Computed values

At the hybrid DFT (HSE06) level, a Sr dopant on a Zr site complexed with a F dopant on an O site in monoclinic ZrO2 (charge 0, spin 1/2, on the O site with 3 Zr at a mean 2.09 Å, about C1 symmetry, nucleus: Zr with 7 O at 2.04 to 2.31 Å, 3.94 Å from the atom with the most spin) (remark: this charge is never the stable one; the isotropic part lacks core polarization) shows a ⁹¹Zr anisotropic hyperfine coupling constant b (A∥ = a + 2b) of -3.86 MHz.